First-principles data

[DFT (LDA)] ε-InSe, [1-100]–[0001] shear strain: +2.25%: strain energy E_s = 0.505 meV per atom, τ_shear = 0.247 GPa
[DFT (r2SCAN)] ordered Hf0.75Ti0.25O2 (No. 12), (001) biaxial strain, ε = -1.6%: strain energy E_s = 6.236 meV per atom, average in-plane stress (σ_xx + σ_yy)/2 (tensile > 0) = -5.197 GPa
[PET-OMat-S+D3(BJ) (machine-learned potential)] ordered Ga0.5Al0.5N (No. 59), (100) biaxial strain, ε = -3%: strain energy E_s = 31.61 meV per atom, average in-plane stress (σ_xx + σ_yy)/2 (tensile > 0) = -19.48 GPa
[GAM] B2NP (Pmc21), -2.4% biaxial strain in the (100) plane: strain energy E_s = 20.70 meV per atom, average in-plane stress (σ_xx + σ_yy)/2 (tensile > 0) = -16.06 GPa